DFT results

When trigonal WSi₇C₈ (P3m1, No. 156) is calculated with PET-OMat-S (machine-learned potential), the min. optical phonon freq. at Γ (imag. as negative) is 59.31 1/cm.
When tetragonal TaRhCoHg (I4̄m2, No. 119) is calculated with SevenNet-0 (machine-learned potential) (remark: doubtful: it relaxed to a cell whose proportions differ from the given one's by over 8%), the min. optical phonon freq. at Γ (imag. as negative) is 75.54 1/cm.
When B₂O₃-II is calculated with PBEsol, the min. optical phonon freq. at Γ (imag. as negative) is 274.2 1/cm, the direction-averaged optical dielectric constant is 3.030 and the n_∞ (orientational average) is 1.741. In the lab, B2O3 (amorphous) shows a refractive index of 1.469 (at 546.1 nm, 173 K).
We ran HSE06 on orthorhombic BaAuGa₂ (Cmcm, No. 63) and found that its min. optical phonon freq. at Γ (imag. as negative) is 50.86 1/cm.